Calculated properties

PBEsol on HSE06 geometries gives the Ga_{Si}–Ni_{i} pair in Si-I (charge 0, spin 1/2, about Cs symmetry, nucleus: Si with 4 Si at 2.34 to 2.36 Å, 4.51 Å from the atom with the most spin, mean of 2 alike) (remark: the isotropic part lacks core polarization) a ²⁹Si Fermi contact term of -9.99 MHz and an anisotropic ²⁹Si hyperfine constant b (A∥ = a + 2b) of -2.92 MHz. PBEsol on HSE06 geometries predicts that the C_{Si}–F_{C} pair in 4H-SiC (4H polytype, charge 0, spin 1/2, on the hexagonal site of Si and the quasi-cubic site of C, about Cs symmetry, nucleus: Si with 4 C at 1.87 to 2.00 Å, 3.22 Å from the atom with the most spin) (remark: the isotropic part lacks core polarization) has a ²⁹Si Fermi contact term of -66.8 MHz and an anisotropic ²⁹Si hyperfine constant b (A∥ = a + 2b) of -7.08 MHz. PBEsol on HSE06 geometries gives the S_{O}–Zr_{Si} pair in alpha-quartz SiO2 (charge +1, spin 1/2, about C1 symmetry, nucleus: Si with 3 O at 1.60 Å and 1 S at 2.13 Å, 2.13 Å from the atom with the most spin) (remark: the isotropic part lacks core polarization) a ²⁹Si Fermi contact term of 24.6 MHz and an anisotropic ²⁹Si hyperfine constant b (A∥ = a + 2b) of 0.45 MHz. PBEsol on HSE06 geometries gives the Al_{Si}–B_{Si} pair in β-Si3N4 (charge -1, spin 1/2, about Cs symmetry, nucleus: Si with 4 N at 1.73 to 1.74 Å, 3.39 Å from the atom with the most spin, mean of 2 alike) (remark: the isotropic part lacks core polarization) a ²⁹Si Fermi contact term of 3.18 MHz and an anisotropic ²⁹Si hyperfine constant b (A∥ = a + 2b) of -0.41 MHz. DD-PBE0 on HSE06 geometries predicts that Zn_{i} in zinc blende SiGe [F-43m, cubic] (an ordered alloy, charge +1, spin 1/2, about Td symmetry, nucleus: Si with 4 Ge at 2.40 Å, 4.63 Å from the atom with the most spin, mean of 12 alike) (remark: the isotropic part lacks core polarization) has a ²⁹Si Fermi contact term of -4.02 MHz and an anisotropic ²⁹Si hyperfine constant b (A∥ = a + 2b) of -1.17 MHz.